DFT results

InGaZnO4 with an amorphous structure, Ga atom (bonded to 4 O; 2.67 Å from the defect) at an O vacancy holding two H (charge +2; as one H on metal and a hydroxyl; the missing O was bonded to 3 In and 1 Zn; nearest metals In at 2.0 Å, In at 2.3 Å, In at 2.4 Å, Zn at 2.4 Å and Zn at 3.0 Å) by DFT-r2SCAN (remark: such values missed their lab check; a learned potential made the glass) → ⁷¹Ga C_Q 18.4 MHz, quadrupole asymmetry parameter η 0.56
amorphous multicomponent oxide with In, Ga and Zn cations in a mole ratio of 1:2:1, Ga atom (bonded to 5 O; 3.90 Å from the defect) at an O vacancy (charge +2; the missing O was bonded to 3 Ga; nearest metals Ga at 2.0 Å, Ga at 2.1 Å, Ga at 2.2 Å, Zn at 2.7 Å and Zn at 3.1 Å) by DFT-r2SCAN (remark: such values missed their lab check; a learned potential made the glass) → ⁷¹Ga C_Q 18.0 MHz, quadrupole asymmetry parameter η 0.87
amorphous Ga2O3, Ga atom (bonded to 4 O; to 5 O without the defect; 2.24 Å from the defect) at an O vacancy (charge 0; the missing O was bonded to 4 Ga; nearest metals Ga at 1.4 Å, Ga at 2.0 Å, Ga at 2.1 Å, Ga at 2.2 Å and Ga at 3.4 Å) by HSE06 on r2SCAN geometries (remark: such values missed their lab check; a learned potential made the glass) → ⁷¹Ga C_Q -18.0 MHz
a-In-Ga-O (cation ratio In:Ga = 1:2), Ga atom (bonded to 4 O at 1.81 to 1.86 Å), pristine structure from quench run 1 by HSE06 on r2SCAN geometries (remark: such values missed their lab check; a learned potential made the glass) → ⁷¹Ga C_Q 11.7 MHz